Relaxed structures from a DFT study of interstitial O near the interface of SiO2 on the polar faces of GaN

They can include metastable forms and reference structures, such as a clean host or a free molecule. Learned potentials proposed many of the starting structures, and made any amorphous part.

A periodic cell (Ga79H6N75O74Si33, charge +2, net moment 2 μB), relaxed in r2SCAN:
267
Lattice="11.4786 0 0 -0.4415 11.4701 0 0.483 -0.349 25.1699" pbc="T T T"
N 2.303 8.832 0.433
N 8.459 7.179 0.507
N 4.594 11.095 0.589
N 9.383 4.162 0.703
N 6.25 4.864 0.749
N 3.225 5.718 0.707
N 0.122 6.463 0.709
N 5.411 7.996 0.676
N 1.885 0.439 0.849
N 1.015 3.448 0.841
N 10.709 9.539 0.824
N 7.722 10.336 0.843
N 10.319 1.169 0.9
N 7.198 1.906 0.892
N 4.109 2.705 0.964
Ga 8.016 5.412 1.249
Ga 1.884 7.046 1.244
Ga 10.254 7.712 1.232
Ga 4.073 9.333 1.195
Ga 3.719 0.861 1.323
Ga 11.129 4.719 1.336
Ga 4.997 6.189 1.35
Ga 7.199 8.53 1.302
Ga 1.029 10.069 1.304
Ga 6.755 0.092 1.36
Ga 8.979 2.405 1.417
Ga 2.765 3.981 1.42
Ga 0.566 1.684 1.488
Ga 5.88 3.163 1.509
Ga 9.457 10.87 1.474
N 1.904 7.024 3.242
N 10.255 7.751 3.243
N 4.093 9.296 3.212
N 6.752 0.096 3.335
N 3.681 0.865 3.323
N 11.155 4.697 3.309
N 8.063 5.468 3.267
N 4.986 6.235 3.304
N 7.192 8.512 3.275
N 1.026 10.045 3.276
N 0.586 1.654 3.418
N 8.954 2.405 3.385
N 5.869 3.162 3.434
N 2.77 3.956 3.364
N 9.421 10.82 3.408
Ga 1.917 0.351 3.944
Ga 9.39 4.202 3.921
Ga 6.303 4.968 3.939
Ga 3.217 5.748 3.929
Ga 0.131 6.496 3.87
Ga 8.511 7.242 3.902
Ga 5.41 8.029 3.893
Ga 2.353 8.793 3.913
Ga 10.749 9.521 3.92
Ga 7.639 10.297 3.941
Ga 4.545 11.055 3.939
Ga 10.295 1.139 4.006
Ga 7.191 1.869 3.988
Ga 4.081 2.65 3.979
Ga 1.006 3.448 3.978
N 1.902 0.35 5.912
N 7.177 1.879 5.94
N 4.078 2.66 5.946
N 1.005 3.433 5.923
N 9.393 4.194 5.904
N 6.296 4.965 5.918
N 3.239 5.734 5.893
N 0.144 6.486 5.862
N 8.513 7.245 5.92
N 5.425 8.02 5.885
N 2.357 8.799 5.893
N 10.756 9.532 5.888
N 7.642 10.298 5.915
N 4.553 11.057 5.921
N 10.294 1.122 5.97
Ga 8.059 5.445 6.416
Ga 3.657 0.857 6.536
Ga 0.605 1.64 6.544
Ga 8.944 2.398 6.509
Ga 5.855 3.17 6.524
Ga 2.758 3.965 6.536
Ga 11.168 4.704 6.504
Ga 4.988 6.249 6.548
Ga 1.919 7.011 6.488
Ga 10.311 7.765 6.478
Ga 7.172 8.537 6.519
Ga 9.419 10.779 6.533
Ga 6.758 0.093 6.557
Ga 4.116 9.284 6.561
Ga 1.024 10.054 6.557
N 1.94 7.016 8.431
N 6.775 0.09 8.533
N 3.652 0.859 8.5
N 0.614 1.638 8.513
N 8.921 2.403 8.452
N 5.851 3.184 8.488
N 2.727 3.986 8.491
N 11.143 4.695 8.468
O 8.035 5.409 8.467
N 5.021 6.248 8.539
N 10.293 7.757 8.456
N 7.2 8.52 8.515
N 9.436 10.753 8.505
N 4.148 9.278 8.557
N 1.021 10.057 8.551
Ga 8.534 7.247 8.921
Ga 10.288 1.115 8.997
Ga 0.178 6.493 9.007
Ga 7.164 1.899 9.124
Ga 4.038 2.679 9.05
Ga 9.442 4.108 9.115
Ga 2.349 8.77 9.132
Ga 4.552 11.098 9.133
Ga 1.914 0.367 9.216
Ga 0.992 3.423 9.177
Ga 3.218 5.747 9.167
Ga 5.476 8.004 9.226
Ga 10.765 9.51 9.216
Ga 7.682 10.309 9.197
Ga 6.165 4.902 9.253
N 8.389 6.804 10.819
N 10.261 1.12 10.876
N 3.963 2.722 10.934
N 0.243 6.499 10.875
N 9.39 4.103 11.04
N 7.124 1.952 11.076
N 3.258 5.749 11.096
N 2.386 8.781 11.086
N 4.54 11.134 11.134
N 0.899 3.411 11.203
N 6.165 4.874 11.239
N 7.734 10.391 11.167
N 1.939 0.403 11.279
N 5.513 8.044 11.271
N 10.857 9.494 11.277
Ga 4.122 9.326 11.498
Ga 8.949 2.304 11.643
Ga 11.118 4.822 11.61
Ga 6.781 0.189 11.741
Ga 0.442 1.555 11.716
Ga 5.669 3.048 11.744
N 8.667 7.684 11.699
Ga 9.566 10.88 11.724
Ga 3.733 1.025 11.759
Ga 2.719 3.978 11.79
Ga 7.953 5.097 11.79
Ga 1.951 6.98 11.779
Ga 10.648 7.658 11.915
Ga 1.156 10.059 11.927
Ga 4.926 6.248 11.993
Ga 7.093 8.828 12.121
O 10.664 6.025 13.078
O 10.967 0.339 13.2
O 4.849 2.059 13.222
H 2.722 3.976 13.312
H 1.64 6.98 13.278
O 8.973 2.026 13.424
O 6.657 -0.06 13.495
O 8.175 5.389 13.518
O 1.471 9.787 13.674
O 4.834 6.345 13.799
O 7.259 9.023 13.886
Si 9.85 0.973 14.279
Si 9.584 5.618 14.259
Si 7.035 10.498 14.539
Si 4.919 2.504 14.826
O 6.061 3.679 14.844
O 3.258 8.15 14.8
O 8.508 11.191 14.791
Si 2.416 9.529 14.949
O 10.065 4.276 14.974
O 3.533 10.72 14.974
Si 3.96 6.723 15.119
O 9.606 6.898 15.237
O 3.468 3.03 15.286
O 2.795 5.591 15.327
O 10.628 1.74 15.459
O 0.945 3.639 15.67
O 5.344 1.305 15.8
O 6.08 10.425 15.84
Si 2.465 4.125 15.938
Si 10.879 3.271 15.953
O 7.395 5.865 15.993
Si 4.663 11.189 16.052
Si 6.776 4.348 16.154
O 1.578 9.516 16.311
Si 8.518 6.989 16.435
O 4.803 6.853 16.527
O 7.883 3.312 16.7
O 8.197 8.565 16.667
O 10.545 9.856 16.844
O 5.605 4.497 17.266
O 10.328 3.39 17.479
O 2.62 4.161 17.517
Si 0.53 9.574 17.522
Si 9.07 9.669 17.502
O 4.122 10.868 17.529
O 8.195 11.016 17.678
Si 5.273 5.987 17.847
O 9.13 6.486 17.843
Si 8.795 3.228 18.054
O 0.547 8.148 18.305
O 0.94 10.781 18.542
O 6.616 6.479 18.651
O 8.553 1.848 18.833
Si 2.766 4.891 18.938
O 4.068 5.866 18.906
Si 8.038 0.326 18.986
Si 8.142 6.006 19.048
O 9.418 9.21 19.02
Si 4.888 -0.173 19.063
O 6.448 0.225 19.092
O 8.331 4.396 19.083
O 1.471 5.803 19.249
O 4.053 1.18 19.367
Si 1.002 7.306 19.617
O 2.961 3.676 19.96
O 4.062 10.032 20.024
Si 1.224 -0.124 20.066
O 1.656 1.426 20.257
Si 3.137 2.12 20.323
O 2.269 8.067 20.266
O 8.178 11.1 20.337
O 8.602 6.657 20.441
Si 9.457 10.119 20.373
O 10.73 11.104 20.505
O 11.236 7.153 20.66
Si 2.891 9.39 20.957
O 1.73 10.511 21.071
Si 9.773 7.38 21.297
O 9.479 8.965 21.493
O 3.909 2.212 21.74
O 5.368 0.048 22.299
O 3.26 8.945 22.486
Si 4.827 1.464 22.816
O 9.667 6.736 22.81
O 5.745 8.937 23.388
O 4.935 4.461 23.492
O 11.07 4.559 23.543
O 1.133 7.616 23.496
O 6.041 2.218 23.6
O 9.77 2.198 23.625
O 8.373 4.405 23.642
O 2.333 5.007 23.554
O 6.973 6.532 23.646
O 1.131 1.173 23.729
Ga 5.606 10.679 23.735
O 7.794 -0.271 23.802
O 4.272 6.895 23.793
O 8.32 8.603 23.841
Si 2.289 8.68 23.772
O 9.921 10.622 23.832
Ga 0.77 5.871 23.902
Si 8.531 7.015 23.926
O 1.607 10.163 23.887
O 3.72 0.961 23.967
Si 9.797 3.74 24.04
Ga 6.611 3.986 23.953
Ga 10.864 0.867 24.083
Si 3.782 5.361 24.072
Si 5.738 7.537 24.066
Si 8.45 10.141 24.234
Si 2.309 0.242 24.253
H 7.65 1.528 25.035
H 1.51 3.04 24.987
H 11.142 9.313 24.976
H 4.683 2.386 25.119

A periodic cell (Ga79H6N75O74Si33, charge +1, net moment 1 μB), relaxed in r2SCAN:
267
Lattice="11.4786 0 0 -0.4415 11.4701 0 0.483 -0.349 25.1699" pbc="T T T"
N 2.303 8.838 0.432
N 8.461 7.188 0.499
N 4.596 11.101 0.587
N 9.384 4.169 0.695
N 6.252 4.87 0.743
N 3.227 5.723 0.705
N 0.123 6.468 0.706
N 5.413 8.002 0.674
N 1.886 0.445 0.848
N 1.016 3.454 0.839
N 10.711 9.547 0.818
N 7.723 10.343 0.833
N 10.32 1.176 0.896
N 7.2 1.913 0.887
N 4.111 2.712 0.961
Ga 1.885 7.051 1.249
Ga 10.256 7.72 1.234
Ga 4.075 9.339 1.2
Ga 3.721 0.868 1.327
Ga 11.129 4.725 1.34
Ga 8.018 5.42 1.25
Ga 7.201 8.537 1.304
Ga 1.03 10.075 1.309
Ga 6.757 0.099 1.363
Ga 8.98 2.414 1.419
Ga 2.767 3.987 1.424
Ga 4.999 6.195 1.354
Ga 0.567 1.691 1.49
Ga 5.882 3.171 1.51
Ga 9.457 10.876 1.474
N 1.906 7.031 3.239
N 10.257 7.758 3.235
N 4.096 9.302 3.209
N 6.754 0.103 3.331
N 3.685 0.872 3.32
N 11.156 4.704 3.305
N 8.065 5.476 3.257
N 4.989 6.242 3.302
N 7.194 8.52 3.268
N 1.029 10.052 3.274
N 0.589 1.661 3.415
N 8.956 2.414 3.38
N 5.872 3.17 3.43
N 2.772 3.963 3.363
N 9.423 10.827 3.402
Ga 1.92 0.359 3.948
Ga 9.391 4.212 3.928
Ga 6.309 4.977 3.947
Ga 3.22 5.756 3.936
Ga 0.131 6.504 3.877
Ga 8.513 7.249 3.907
Ga 5.415 8.036 3.901
Ga 2.356 8.798 3.919
Ga 10.749 9.527 3.924
Ga 7.641 10.303 3.946
Ga 4.549 11.061 3.945
Ga 10.296 1.146 4.008
Ga 7.194 1.877 3.991
Ga 4.085 2.658 3.985
Ga 1.008 3.456 3.983
N 1.907 0.359 5.908
N 7.179 1.886 5.936
N 4.084 2.668 5.944
N 1.007 3.441 5.921
N 9.394 4.205 5.901
N 6.303 4.974 5.917
N 3.242 5.743 5.892
N 0.144 6.496 5.856
N 8.515 7.253 5.903
N 5.431 8.028 5.883
N 2.362 8.804 5.89
N 10.759 9.54 5.882
N 7.644 10.305 5.909
N 4.556 11.063 5.918
N 10.297 1.13 5.962
Ga 8.065 5.462 6.444
Ga 3.662 0.864 6.543
Ga 0.606 1.647 6.547
Ga 8.947 2.407 6.512
Ga 5.862 3.181 6.534
Ga 2.762 3.972 6.541
Ga 11.17 4.716 6.513
Ga 1.916 7.016 6.499
Ga 10.306 7.773 6.493
Ga 7.184 8.541 6.536
Ga 9.421 10.787 6.536
Ga 6.762 0.099 6.564
Ga 4.993 6.258 6.557
Ga 4.123 9.289 6.57
Ga 1.028 10.06 6.559
N 8.924 2.408 8.444
N 1.933 7.019 8.435
N 10.288 7.77 8.444
N 6.776 0.101 8.531
N 3.66 0.866 8.501
N 0.617 1.643 8.507
N 5.86 3.197 8.489
N 2.733 3.991 8.487
N 11.147 4.707 8.467
O 8.042 5.414 8.459
N 5.024 6.255 8.536
N 7.208 8.533 8.508
N 1.032 10.064 8.539
N 9.436 10.764 8.496
N 4.154 9.281 8.556
Ga 10.288 1.122 9.001
Ga 0.161 6.511 9.032
Ga 8.535 7.258 9.027
Ga 7.169 1.909 9.133
Ga 4.048 2.689 9.053
Ga 9.444 4.116 9.121
Ga 2.353 8.773 9.135
Ga 4.558 11.101 9.142
Ga 1.919 0.371 9.215
Ga 0.995 3.43 9.176
Ga 3.22 5.755 9.171
Ga 5.494 8.007 9.237
Ga 10.77 9.516 9.21
Ga 7.683 10.315 9.203
Ga 6.182 4.92 9.266
N 8.508 6.784 10.823
N 10.262 1.118 10.875
N 3.974 2.726 10.932
N 0.244 6.506 10.9
N 9.395 4.064 11.027
N 7.123 1.947 11.078
N 3.259 5.752 11.094
N 2.391 8.781 11.083
N 4.544 11.13 11.143
N 0.909 3.406 11.185
N 6.18 4.875 11.241
N 10.861 9.502 11.23
N 7.728 10.398 11.169
N 1.946 0.402 11.27
N 5.515 8.042 11.266
Ga 4.13 9.317 11.5
Ga 11.109 4.806 11.602
Ga 0.446 1.552 11.699
Ga 8.946 2.305 11.654
Ga 5.685 3.06 11.745
Ga 8 5.172 11.731
Ga 9.572 10.869 11.701
Ga 6.787 0.184 11.751
Ga 3.738 1.029 11.755
Ga 2.72 3.982 11.78
Ga 1.941 6.979 11.787
N 8.667 7.698 11.821
Ga 10.57 7.637 11.904
Ga 1.143 10.05 11.904
Ga 4.94 6.245 11.98
Ga 7.134 8.788 12.117
O 10.713 5.892 13.11
O 10.981 0.315 13.194
O 4.826 2.067 13.221
H 2.704 3.98 13.302
H 1.675 6.978 13.291
O 9.013 2.027 13.434
O 6.682 0.067 13.523
O 8.187 5.293 13.5
O 1.481 9.793 13.656
O 4.815 6.325 13.794
O 7.124 9.075 13.887
Si 9.587 5.544 14.246
Si 9.871 0.951 14.274
Si 7.01 10.55 14.535
Si 4.891 2.51 14.818
O 6.045 3.67 14.849
O 3.266 8.155 14.805
O 8.518 11.173 14.789
Si 2.417 9.53 14.931
O 3.531 10.723 14.968
O 10.006 4.24 15.066
Si 3.953 6.719 15.111
O 9.592 6.859 15.196
O 3.438 3.046 15.264
O 2.772 5.606 15.345
O 10.652 1.702 15.47
O 0.921 3.645 15.704
O 5.284 1.329 15.828
Si 2.445 4.133 15.936
O 6.079 10.491 15.86
Si 10.865 3.232 15.983
O 7.381 5.848 15.989
Si 4.642 11.208 16.056
Si 6.769 4.33 16.153
O 1.577 9.512 16.297
Si 8.522 6.962 16.403
O 4.798 6.843 16.524
O 8.207 8.541 16.648
O 7.865 3.29 16.718
O 10.547 9.848 16.841
O 5.603 4.486 17.272
O 10.32 3.318 17.519
O 2.636 4.146 17.516
Si 0.535 9.571 17.509
Si 9.068 9.65 17.484
O 4.088 10.861 17.527
O 8.199 11 17.677
Si 5.274 5.978 17.839
O 9.129 6.462 17.82
Si 8.777 3.201 18.068
O 0.553 8.15 18.305
O 0.948 10.779 18.528
O 6.617 6.471 18.646
O 8.512 1.829 18.856
Si 2.772 4.883 18.93
O 4.072 5.86 18.907
Si 8.024 0.297 18.982
Si 8.144 5.995 19.03
O 9.41 9.186 19.006
Si 4.87 -0.187 19.056
O 6.435 0.181 19.082
O 8.328 4.384 19.089
O 1.473 5.795 19.231
O 4.058 1.179 19.37
Si 1.004 7.294 19.609
O 2.954 3.671 19.962
O 4.04 10.027 20.025
Si 1.216 -0.133 20.051
O 1.658 1.413 20.256
Si 3.136 2.116 20.322
O 2.268 8.046 20.272
O 8.162 11.067 20.332
O 8.607 6.651 20.422
Si 9.453 10.102 20.353
O 10.714 11.105 20.468
O 11.239 7.131 20.652
Si 2.875 9.379 20.957
O 1.701 10.487 21.065
Si 9.776 7.368 21.285
O 9.498 8.956 21.479
O 3.905 2.21 21.739
O 5.366 0.048 22.301
O 3.255 8.946 22.486
Si 4.827 1.465 22.815
O 9.66 6.733 22.8
O 5.745 8.942 23.386
O 4.936 4.466 23.489
O 11.069 4.568 23.535
O 1.132 7.622 23.496
O 6.04 2.222 23.595
O 9.779 2.206 23.614
O 8.371 4.401 23.632
O 2.335 5.014 23.551
O 6.975 6.541 23.643
O 1.134 1.177 23.726
Ga 5.606 10.684 23.742
O 7.794 -0.265 23.793
O 4.274 6.899 23.791
O 8.326 8.613 23.825
Si 2.287 8.685 23.778
O 9.921 10.633 23.821
Ga 0.771 5.875 23.906
Si 8.532 7.026 23.921
O 1.608 10.171 23.883
O 3.721 0.966 23.967
Si 9.798 3.747 24.035
Ga 6.611 3.99 23.955
Ga 10.867 0.874 24.084
Si 3.784 5.366 24.073
Si 5.739 7.543 24.067
Si 8.451 10.15 24.228
Si 2.31 0.248 24.255
H 7.652 1.534 25.03
H 1.512 3.047 24.985
H 11.145 9.321 24.971
H 4.684 2.391 25.116

A periodic cell (Ga79H6N75O74Si33), relaxed in r2SCAN:
267
Lattice="11.4786 0 0 -0.4415 11.4701 0 0.483 -0.349 25.1699" pbc="T T T"
N 2.3 8.843 0.433
N 8.457 7.194 0.503
N 4.593 11.105 0.593
N 9.38 4.174 0.691
N 6.246 4.875 0.737
N 3.219 5.729 0.706
N 0.116 6.474 0.707
N 5.41 8.008 0.676
N 1.885 0.451 0.842
N 1.009 3.46 0.836
N 10.707 9.552 0.821
N 7.72 10.348 0.837
N 10.316 1.178 0.894
N 7.195 1.914 0.88
N 4.104 2.714 0.953
Ga 10.25 7.725 1.25
Ga 4.071 9.341 1.214
Ga 3.716 0.873 1.341
Ga 11.123 4.731 1.349
Ga 8.013 5.424 1.26
Ga 1.877 7.056 1.26
Ga 7.197 8.542 1.319
Ga 1.026 10.081 1.317
Ga 6.755 0.104 1.379
Ga 8.975 2.418 1.419
Ga 2.761 3.99 1.427
Ga 4.994 6.2 1.36
Ga 0.563 1.696 1.492
Ga 5.876 3.173 1.504
Ga 9.454 10.88 1.486
N 1.894 7.037 3.244
N 10.248 7.763 3.242
N 4.092 9.306 3.216
N 6.751 0.108 3.338
N 3.678 0.876 3.321
N 11.152 4.713 3.305
N 8.059 5.483 3.251
N 4.98 6.253 3.298
N 7.19 8.527 3.275
N 1.021 10.057 3.278
N 0.585 1.667 3.41
N 8.951 2.415 3.369
N 5.864 3.172 3.415
N 2.767 3.968 3.358
N 9.42 10.83 3.409
Ga 9.383 4.215 3.935
Ga 6.3 4.979 3.948
Ga 3.213 5.761 3.941
Ga 0.117 6.511 3.9
Ga 8.503 7.251 3.932
Ga 5.416 8.04 3.922
Ga 2.35 8.804 3.928
Ga 10.742 9.527 3.946
Ga 1.913 0.365 3.958
Ga 10.292 1.153 4.014
Ga 7.189 1.889 3.997
Ga 4.081 2.665 3.99
Ga 1.002 3.463 3.989
Ga 7.638 10.307 3.968
Ga 4.544 11.067 3.956
N 1.899 0.363 5.911
N 7.174 1.904 5.933
N 4.072 2.672 5.938
N 1.002 3.447 5.92
N 9.389 4.202 5.878
N 6.283 4.978 5.883
N 3.227 5.75 5.888
N 0.122 6.51 5.878
N 8.502 7.263 5.912
N 5.439 8.038 5.9
N 2.359 8.812 5.893
N 10.752 9.538 5.902
N 7.643 10.318 5.924
N 4.55 11.072 5.922
N 10.3 1.136 5.957
Ga 8.947 2.414 6.522
Ga 5.85 3.199 6.548
Ga 2.756 3.978 6.549
Ga 11.151 4.714 6.521
Ga 8.054 5.466 6.494
Ga 1.906 7.023 6.504
Ga 10.269 7.776 6.543
Ga 6.756 0.121 6.566
Ga 3.654 0.873 6.552
Ga 0.602 1.656 6.56
Ga 4.989 6.254 6.559
Ga 7.197 8.55 6.585
Ga 4.122 9.293 6.58
Ga 1.025 10.065 6.569
Ga 9.424 10.802 6.551
N 8.945 2.337 8.446
N 7.986 5.024 8.363
N 1.923 7.033 8.434
N 6.75 0.155 8.524
N 3.639 0.86 8.505
N 0.625 1.652 8.521
N 5.782 3.15 8.49
N 2.728 3.994 8.492
N 11.169 4.697 8.467
N 4.993 6.254 8.522
N 10.295 7.814 8.502
N 7.199 8.658 8.549
N 1.049 10.081 8.548
N 9.457 10.778 8.509
N 4.152 9.286 8.557
Ga 10.303 1.124 9.027
Ga 0.158 6.505 9.022
Ga 7.159 1.951 9.133
Ga 4.02 2.676 9.072
Ga 9.454 4.069 9.109
Ga 2.359 8.777 9.146
Ga 4.552 11.11 9.136
Ga 1.92 0.381 9.233
Ga 0.999 3.444 9.187
Ga 3.211 5.764 9.169
Ga 5.505 7.997 9.223
Ga 10.808 9.56 9.229
Ga 7.665 10.423 9.194
Ga 6.136 4.885 9.272
O 7.791 6.06 9.388
Ga 8.614 7.68 9.398
N 10.248 1.194 10.904
N 0.234 6.535 10.885
N 3.985 2.747 10.956
N 9.376 4.213 11.032
N 7.13 1.972 11.086
N 3.238 5.768 11.094
N 2.395 8.8 11.096
N 4.551 11.147 11.126
N 0.912 3.434 11.208
N 5.52 8.043 11.249
N 7.749 10.405 11.152
N 1.942 0.412 11.291
N 6.189 4.921 11.28
N 8.585 7.426 11.346
N 10.833 9.516 11.264
Ga 4.154 9.328 11.483
Ga 11.113 4.848 11.606
Ga 6.806 0.188 11.731
Ga 0.448 1.583 11.712
Ga 8.926 2.437 11.67
Ga 8.024 5.509 11.651
Ga 9.559 10.923 11.705
Ga 3.754 1.042 11.757
Ga 5.715 3.111 11.765
Ga 2.728 4.002 11.793
Ga 1.918 7 11.789
Ga 10.425 7.626 11.78
Ga 1.129 10.049 11.924
Ga 4.926 6.255 11.975
Ga 7.268 8.677 11.988
O 10.682 6.013 13.089
O 10.968 0.342 13.21
O 4.853 2.045 13.227
H 2.736 3.982 13.318
H 1.7 6.954 13.298
O 8.959 2.025 13.434
O 6.651 -0.068 13.485
O 8.186 5.324 13.464
O 1.463 9.784 13.676
O 4.797 6.374 13.797
O 7.331 9.002 13.77
Si 9.571 5.587 14.216
Si 9.834 0.962 14.268
Si 7.053 10.442 14.46
Si 4.92 2.457 14.824
O 8.499 11.171 14.784
O 6.038 3.654 14.865
O 3.197 8.122 14.891
O 10.052 4.272 15.001
Si 2.392 9.522 14.95
O 3.533 10.69 14.969
Si 3.937 6.703 15.123
O 9.582 6.865 15.221
O 3.467 2.962 15.318
O 2.802 5.541 15.347
O 10.597 1.717 15.476
O 0.939 3.593 15.678
O 5.374 1.256 15.793
O 6.089 10.332 15.77
Si 10.862 3.25 15.947
Si 2.462 4.073 15.935
O 7.365 5.844 16
Si 4.7 11.133 16.011
Si 6.763 4.323 16.156
O 1.544 9.566 16.313
Si 8.505 6.959 16.411
O 4.792 6.821 16.537
O 7.875 3.295 16.71
O 8.177 8.536 16.661
O 10.505 9.868 16.854
O 5.607 4.465 17.29
O 10.328 3.369 17.489
O 2.606 4.118 17.522
Si 0.497 9.592 17.515
Si 9.026 9.655 17.49
O 4.177 10.822 17.507
O 8.13 10.989 17.684
Si 5.264 5.958 17.848
O 9.111 6.467 17.832
Si 8.795 3.213 18.053
O 0.524 8.165 18.303
O 0.909 10.794 18.542
O 6.6 6.454 18.669
O 8.552 1.832 18.838
Si 2.746 4.873 18.925
O 4.056 5.836 18.91
Si 4.867 -0.176 19.036
Si 8.008 0.32 18.992
Si 8.133 5.989 19.04
O 9.379 9.2 19.013
O 6.417 0.257 19.128
O 8.332 4.379 19.09
O 1.455 5.804 19.218
O 3.997 1.167 19.307
Si 0.989 7.304 19.599
O 2.918 3.667 19.967
O 4.029 10.045 20.015
Si 1.194 -0.131 20.069
O 1.637 1.413 20.281
Si 3.12 2.107 20.302
O 2.262 8.055 20.25
O 8.146 11.084 20.34
O 8.599 6.643 20.433
Si 9.429 10.109 20.363
O 10.695 11.104 20.494
O 11.229 7.143 20.651
Si 2.87 9.382 20.949
O 1.689 10.482 21.066
Si 9.765 7.37 21.291
O 9.474 8.955 21.481
O 3.939 2.191 21.691
O 5.362 0.033 22.313
O 3.25 8.936 22.473
Si 4.832 1.461 22.802
O 9.656 6.741 22.807
O 5.737 8.945 23.388
O 4.925 4.464 23.492
O 11.062 4.578 23.529
O 2.329 5.025 23.548
O 1.129 7.629 23.495
O 6.045 2.225 23.572
O 9.784 2.213 23.606
O 8.366 4.399 23.622
O 6.973 6.547 23.645
O 1.127 1.175 23.718
O 7.791 -0.263 23.791
O 4.274 6.901 23.791
O 8.32 8.62 23.827
Si 2.29 8.687 23.777
O 9.916 10.635 23.816
Ga 5.603 10.685 23.763
O 3.708 0.992 23.946
Ga 0.765 5.883 23.916
Si 8.528 7.034 23.931
O 1.623 10.178 23.874
Si 9.794 3.752 24.035
Ga 6.606 3.993 23.957
Ga 10.862 0.876 24.09
Si 3.778 5.371 24.078
Si 5.736 7.547 24.075
Si 8.448 10.155 24.235
Si 2.31 0.256 24.252
H 7.648 1.528 25.024
H 1.503 3.055 24.982
H 11.139 9.323 24.974
H 4.664 2.388 25.108
